DFT results

Formula; Space group; Case; Method; Result
CsCl-type CaHg; -; -; WC; "electronic DOS in a window of about ±0.2 eV centered on the Fermi energy 0.607 states/eV per atom; Fermi velocity averaged over the Fermi surface 7.500 10⁵ m/s"
ScPt2Si; Cmcm; (010) surface, 4.9 Å film; r2SCAN; electronic DOS in a window of about ±0.2 eV centered on the Fermi energy 0.505 states/eV per atom